Calculated properties

Crystal & Case & Method & Remark & Potential jump when doped with 3×10¹³ h⁺/cm² [mV] & Potential jump when doped with 1×10¹³ h⁺/cm² [mV] & Potential jump when doped with 0.3×10¹³ h⁺/cm² [mV] & Step in electrostatic potential with no mobile charge carriers [mV] & Potential jump when doped with 0.3×10¹³ e⁻/cm² [mV] & Potential jump when doped with 1×10¹³ e⁻/cm² [mV] \\
\hline
4-layer WS$_{2}$ with AbA BcB AbA BcB stacking & stacking listed bottom to top, anions in uppercase, symmetric dual-gate doping, electronic temperature 300 K, fixed atomic positions, step = top minus bottom vacuum potential, both extrapolated to the midplane between the outermost atoms & rev-vdW-DF2 & the same calculation in r2SCAN+rVV10 missed its lab check & -56.7 & -65.7 & -63.4 & -60.9 & -61.2 & -56.0 \\
multilayer MoSe$_{2}$ (N = 4 layers) in AbA/BcB/CaC/AbA registry & stacking listed bottom to top, anions in uppercase, symmetric dual-gate doping, electronic temperature 300 K, fixed atomic positions, step = top minus bottom vacuum potential, both extrapolated to the midplane between the outermost atoms & r²SCAN+rVV10 & this method missed its lab check & -45.2 & -95.5 & -129.9 & -148.2 & -124.2 & -79.0 \\